We ran optB86b-vdW on r2SCAN geometries on Fe diffusion by exchange with a vacancy in TaSi2 (P6222) (substitutional on the Ta site, paired with V_Ta) and found that its μ(Fe) at the transition state is 0 μ_B.